DFT results

We ran r2SCAN on an In atom (with a share of the trapped electrons; neighbours O at 2.07, 2.12 and 2.13 Å; nearest metal In at 2.86 Å; 1.89 Å from the defect) at an O vacancy (charge 0; the missing O was bonded to 2 In and 2 Zn; nearest metals In at 1.9 Å, In at 1.9 Å, Zn at 2.2 Å, Zn at 2.3 Å and Ga at 3.4 Å) in a-InGaZnO$_{4}$ (cooling rate 3 K/ps) (remark: a learned potential made the glass) and found that its n$_{s}$(defect) − n$_{s}$(no defect) within the same atom's sphere is 0.11.
We ran r2SCAN on an In atom (with a share of the trapped electrons; neighbours O at 2.11, 2.12, 2.24 and 2.24 Å; nearest metal Ga at 2.64 Å; 1.62 Å from the defect) at an O vacancy (charge 0; the missing O was bonded to 2 In and 1 Ga; nearest metals In at 1.6 Å, Ga at 1.8 Å, In at 2.7 Å, Ga at 3.0 Å and Ga at 3.3 Å) in a-InGaO (In:Ga = 1:2) (remark: a learned potential made the glass) and found that its n$_{s}$(defect) − n$_{s}$(no defect) within the same atom's sphere is 0.10.
When a Ga atom (with a share of the trapped electrons; neighbours O at 1.85, 2.01 and 2.08 Å; nearest metal Zn at 2.57 Å; 1.59 Å from the defect) at an O vacancy with one H 2.1 Å away (charge -1; as H on metal; the missing O was bonded to 1 In, 1 Ga and 1 Zn; the metals nearest to the vacant site are Zn at 1.5 Å, Ga at 1.6 Å, In at 2.4 Å, Ga at 3.1 Å and Zn at 3.3 Å) in amorphous In-Ga-Zn-O (In:Ga:Zn = 1:3:2) is calculated with r2SCAN (remark: a learned potential made the glass; the structure isn't a minimum in HSE06; metals trap two of the electrons, and in HSE06 such forms are almost never as stable as charge +1), the n$_{s}$(defect) − n$_{s}$(no defect) within the same atom's sphere is 0.16.
When an In atom (with a share of the trapped electrons; neighbours O at 2.11, 2.13, 2.13 and 2.23 Å; nearest metal In at 3.07 Å; 2.0 Å from the defect) at an O vacancy (charge 0; the missing O was bonded to 3 In; nearest metals In at 1.6 Å, In at 2.0 Å, In at 2.1 Å, Zn at 3.6 Å and Zn at 3.6 Å) in a-InZnO (In:Zn = 2:1) is calculated with r2SCAN (remark: a learned potential made the glass), the n$_{s}$(defect) − n$_{s}$(no defect) within the same atom's sphere is 0.05.
We ran r2SCAN on a Zn atom (with a share of the trapped electrons; neighbours O at 1.93 and 1.96 Å; nearest metal Zn at 2.51 Å; 1.59 Å from the defect) at an O vacancy with one H 2.7 Å away (charge -1; as H on metal; the missing O was bonded to 4 Zn; the metals nearest to the vacant site are Zn at 1.6 Å, Zn at 1.7 Å, Zn at 1.7 Å, Zn at 2.8 Å and Zn at 3.1 Å) in a-InZnO (In:Zn = 1:5) (remark: a learned potential made the glass; metals trap two of the electrons, and in HSE06 such forms are almost never as stable as charge +1) and found that its n$_{s}$(defect) − n$_{s}$(no defect) within the same atom's sphere is 0.12.
We ran r2SCAN on a Ga atom (with a share of the trapped electrons; neighbours O at 1.87, 1.89 and 1.94 Å; nearest metal Zn at 2.34 Å; 2.52 Å from the defect) at interstitial H (charge -1; as a hydroxyl; nearest metals Ga at 2.3 Å, Zn at 2.5 Å, Ga at 2.5 Å, Ga at 2.8 Å and Zn at 3.0 Å) in amorphous In-Ga-Zn oxide (In:Ga:Zn = 1:1:2) (remark: a learned potential made the glass; metals trap two of the electrons, and in HSE06 such forms are almost never as stable as charge +1; includes a lasting rearrangement of the glass) and found that its n$_{s}$(defect) − n$_{s}$(no defect) within the same atom's sphere is 0.10.